{"formula": "Hf at the Mo(110)/TaN(0001) coincidence interface with Ta-terminated WC-type TaN", "case": "most stable solute position, Γ = 1/1.05 atoms/nm², 15:14 interface supercell, twisted by 0.4°, TaN lattice strained 1.4% and -0.7%", "xc": "r²SCAN", "remark": "an idealized interface, with no sites tried inside the TaN", "minimum Hf-Mo distance from the solute [Å]": 2.72, "Bader charge of solute Hf [e]": 1.19, "Hirshfeld-partitioned magnetic moment of solute Hf [μB]": 0.00, "Voronoi cell volume of the Hf solute [Å3]": 16.4}